{"formula": "clean Si(100)-p(2×2) with buckled dimers", "case": "Hf atom (in Cl2Hf; bonded to 2 Cl, and to 3 Si of the surface) of reacted HfCl4 (split into Cl2Hf (on Si) and 2 × Cl (on Si)), surface coverage 0.85 nm⁻²", "xc": "PBEsol ΔSCF on r²SCAN+rVV10 geometries", "remark": "not checked against measurements; other products may be lower; less sure, as electrons probably drifted into a level that the hole pulls down; less sure for a transition metal in a compound", "Hf 4f7/2 BE shift from Hf with 4 bonded Cl neighbors in HfCl4 vapor [eV]": -3.18}
{"formula": "hydroxylated monoclinic HfO2(-111), with 2.3 terminal OH and 2.3 bridging OH per nm²", "case": "surface Hf atom (bonded to 6 O, and to Cl of the adsorbate; 1.6 Å below the adsorbate-free surface's top heavy atom) beside the adsorbed product of the step O-H* + HfCp2Cl2 → O-Hf(C5H5)2Cl* + HCl, coverage 0.76 per nm²", "xc": "r²SCAN ΔSCF on r²SCAN+rVV10 geometries", "remark": "its lab check passed, but had no case like this; the product may have lower forms; less sure for a transition metal in a compound", "XPS chemical shift of Hf 4f7/2 from the substrate component [eV]": 0.25, "Hf 4f7/2 initial-state shift vs. the substrate line [eV]": 0.22, "final-state term of ΔE_B(Hf 4f7/2) relative to the substrate peak [eV]": 0.03}
{"formula": "β-Si3N4(0001) surface with 6.0 OH and 6.0 NH groups per nm²", "case": "Hf atom (in C8H25HfN4; bonded to 4 N, and to O of the surface) of reacted Hf(NMe2)4 (turned into C8H25HfN4 (with H from the slab, on O)), surface coverage 0.67 nm⁻²", "xc": "r²SCAN ΔSCF on r²SCAN+rVV10 geometries", "remark": "not checked against measurements; the surface is metastable, as it has a lower form; other products may be lower; less sure for a transition metal in a compound", "Hf 4f7/2 core-level shift referenced to Hf bound to 4 N in gaseous TDMAH [eV]": 0.46, "initial-state part of the Hf 4f7/2 shift (relative to Hf bonded to 4 N in gaseous Hf(NMe2)4) [eV]": 1.25, "final-state (screening) part of the Hf 4f7/2 shift (relative to Hf bonded to 4 N in gaseous Hf(NMe2)4) [eV]": -0.79}
{"formula": "amorphous SiO2 with 4.1 OH per nm²", "case": "Hf atom (in a molecule with no bond to the surface; bonded to 12 C) of intact adsorbed HfCp2Me2, coverage 0.69 per nm²", "xc": "PBEsol ΔSCF on r²SCAN+rVV10 geometries", "remark": "not checked against measurements; one small patch, and a learned potential made the glass; the surface is metastable, as it has a lower form; less sure for a transition metal in a compound", "core-level Hf 4f7/2 binding-energy shift (relative to Hf bonded to 12 C in gaseous HfCp2Me2) [eV]": -0.23}
{"formula": "(2×2)-O_hcp/Ru(0001) at θ_O = 0.25", "case": "Hf atom (bonded to 3 N and 5 C, and to O of the surface) of intact adsorbed HfCp(NMe2)3, surface coverage 0.99 nm⁻²", "xc": "RPBE ΔSCF on r²SCAN+rVV10 geometries", "remark": "not checked against measurements; less sure for a transition metal in a compound", "core-level Hf 4f7/2 binding-energy shift (relative to Hf bonded to 3 N and 5 C in gaseous HfCp(NMe2)3, after adding the adsorbate-free surface's work function) [eV]": 0.36}
{"formula": "clean (110) surface of tungsten", "case": "Hf atom (in Br4Hf; bonded to 4 Br, and to 4 W of the surface) of reacted HfBr4 (split into Br2Hf (on W) and 2 × Br (on W)), surface coverage 0.88 nm⁻²", "xc": "r²SCAN ΔSCF on r²SCAN+rVV10 geometries", "remark": "not checked against measurements; other products may be lower; less sure for a transition metal in a compound", "XPS chemical shift of Hf 4f7/2 vs. Hf bonded to 4 Br in HfBr4(g) (adsorbate-free surface work function added) [eV]": -3.89, "initial-state Hf 4f7/2 binding energy shift (vs. Hf bound to 4 Br in gaseous HfBr4, work function of the adsorbate-free surface added) [eV]": -0.93, "core-hole screening part of ΔE_B(Hf 4f7/2) relative to Hf coordinated by 4 Br in HfBr4(g), with the adsorbate-free work function Φ added [eV]": -2.96}
{"formula": "clean AlN(10-10)", "case": "Hf atom (bonded to 4 Cl, and to 2 N of the surface) of intact adsorbed HfCl4, surface coverage 1.08 nm⁻²", "xc": "PBEsol ΔSCF on r²SCAN+rVV10 geometries", "remark": "not checked against measurements; less sure, as electrons probably drifted into a level that the hole pulls down; less sure for a transition metal in a compound", "Hf 4f7/2 BE shift from Hf with 4 bonded Cl neighbors in HfCl4 vapor [eV]": -1.94}
{"formula": "Si0.5Ge0.5(100) slab with one Si-bound OH and one Ge-bound H per dimer, alternating between the two sides of the row", "case": "Hf atom (in Cl3Hf; bonded to 3 Cl, and to O of the surface) of the adsorbed product of the step O-H* + HfCl4 → O-HfCl3* + HCl, surface coverage 0.82 nm⁻²", "xc": "HSE06 ΔSCF on r²SCAN+rVV10 geometries", "remark": "not checked against measurements; one random arrangement of the alloy; the product may have lower forms; less sure, as electrons probably drifted into a level that the hole pulls down; less sure for a transition metal in a compound", "Hf 4f7/2 BE shift from Hf with 4 bonded Cl neighbors in HfCl4 vapor [eV]": -2.28}
{"formula": "bare CoSi2(111), ending in a Si-Co-Si trilayer", "case": "Hf atom (bonded to 4 N, and to 3 Co of the surface) of intact adsorbed Hf(NMe2)4, coverage 0.91 per nm²", "xc": "RPBE ΔSCF on r²SCAN+rVV10 geometries", "remark": "not checked against measurements; less sure for a transition metal in a compound", "core-level Hf 4f7/2 binding-energy shift (relative to Hf bonded to 4 N in gaseous Hf(NMe2)4, after adding the adsorbate-free surface's work function) [eV]": 0.74}
{"formula": "gaseous tetraisopropoxohafnium (Hf(OiPr)4)", "case": "Hf atom (bonded to 4 O), single molecule in vacuum", "xc": "RPBE ΔSCF on r²SCAN+rVV10 geometries", "remark": "its lab check passed, but lacked some of these elements; less sure for a transition metal in a compound", "Hf 4f7/2 BE shift from Hf with 4 bonded Cl neighbors in HfCl4 vapor [eV]": -3.00}
{"formula": "clean (-111) face of ZrO2 in the monoclinic phase", "case": "Hf atom (in Cl3Hf; bonded to 3 Cl, and to 2 O of the surface) of the adsorbed product of the step HfCl4 → HfCl3* + Cl*, surface coverage 0.75 nm⁻²", "xc": "PBEsol ΔSCF on r²SCAN+rVV10 geometries", "remark": "not checked against measurements; the product may have lower forms; less sure for a transition metal in a compound", "Hf 4f7/2 BE shift from Hf with 4 bonded Cl neighbors in HfCl4 vapor [eV]": -2.15}
{"formula": "hydroxylated hexagonal La2O3(0001) (10.0 OH/nm²)", "case": "Hf atom (in C6H16HfN2; bonded to 2 N, and to 3 O of the surface) of the adsorbed product of the step O-H* + O-Hf(NEtMe)3* → (O)2Hf(NEtMe)2* + HNEtMe (earlier: Hf(NEtMe)4 binds at O-H and loses NEtMe as HNEtMe), surface coverage 0.83 nm⁻²", "xc": "PBEsol ΔSCF on r²SCAN+rVV10 geometries", "remark": "not checked against measurements; one of several forms of this termination; the surface is metastable, as it has a lower form; the product may have lower forms; a little less sure, as it converged slowly; less sure for a transition metal in a compound", "Hf 4f7/2 BE shift (ref. Hf bound to 4 N in gaseous TEMAH) [eV]": -1.66}
{"formula": "bare Ir(111)", "case": "Hf atom (bonded to 4 Cl, and to 2 Ir of the surface) of intact adsorbed HfCl4, coverage 0.98 per nm²", "xc": "RPBE ΔSCF on r²SCAN+rVV10 geometries", "remark": "not checked against measurements; less sure for a transition metal in a compound", "XPS chemical shift of Hf 4f7/2 vs. Hf bonded to 4 Cl in HfCl4(g) (adsorbate-free surface work function added) [eV]": -3.02}
{"formula": "TiN(111), with a full layer of O in the places of the next N, and H on one O in three", "case": "Hf atom (in Cl3Hf; bonded to 3 Cl, and to 3 O of the surface) of the adsorbed product of the step O-H* + HfCl4 → O-HfCl3* + HCl, coverage 1.08 per nm²", "xc": "r²SCAN ΔSCF on r²SCAN+rVV10 geometries", "remark": "not checked against measurements; an idealized termination; the product may have lower forms; less sure for a transition metal in a compound", "XPS chemical shift of Hf 4f7/2 vs. Hf bonded to 4 Cl in HfCl4(g) (adsorbate-free surface work function added) [eV]": -3.98, "initial-state Hf 4f7/2 binding energy shift (vs. Hf bound to 4 Cl in gaseous HfCl4, work function of the adsorbate-free surface added) [eV]": -1.83, "core-hole screening part of ΔE_B(Hf 4f7/2) relative to Hf coordinated by 4 Cl in HfCl4(g), with the adsorbate-free work function Φ added [eV]": -2.15}